First-principles data

SbOBr₃ (space group C2/m); rVV10; lowest optical-branch frequency at the BZ center (negative for an imaginary mode): -41.83 cm⁻¹
stannous oxide (SnO) (space group Pmn2₁); optB86b-vdW; lowest optical-branch frequency at the BZ center (negative for an imaginary mode): 96.58 cm⁻¹
SnGeSeTe (space group P4/mmm); PET-MAD-S 1.6 (machine-learned potential); lowest optical-branch frequency at the BZ center (negative for an imaginary mode): -121.2 cm⁻¹
magnesium tin nitride (MgSnN₂) (space group R-3m); DFT (PBEsol); lowest optical-branch frequency at the BZ center (negative for an imaginary mode): 189.9 cm⁻¹; average ε_∞: 6.661; long-wavelength refractive index n_∞ averaged over polarisation directions: 2.581; extraordinary minus ordinary refractive index: -0.200